First-principles data

- single hydrogen atom at an oxygen vacancy site in a-SnO₂, 12 sampled sites that can trap electrons, Fermi level at the conduction band minimum: HSE06 hybrid DFT (remark: a learned potential made the glass; not checked against measurements) sites stable in the +1 charge state, as a share of all sites 100 %